Calculated properties

- the gas-phase reaction Ru(chd)(CO)2 + HOSiH2OSiH2OH → RuH(OSiH2OSiH2OH)(chd)(CO)2, second reactant: a molecular model of a pair of neighbouring silanols; surface modeled: silica; chd: 1,3-cyclohexadiene: ωB97X-D3(BJ) Hirshfeld charge of Ru in the first reactant 0.30 e, R_H–O (reacting bond in reactant 2) 0.97 angstrom, H–O Mayer bond order in the second reactant (reacting bond) 0.93